compound; symmetry; case; functional; remark; surface energy γ [J m-2]
Pt3Ni7; Pmm2, orthorhombic; (110) surface plane, 4.2 Å film; HSE06; doubtful: it includes the strain energy of another functional's geometry; 1.4
ordered Cs0.5K0.5NaTe; P-3m1, trigonal; (10-10) surface plane, 13.9 Å film; MACE-MPA-0 (machine-learned potential); -; 0.4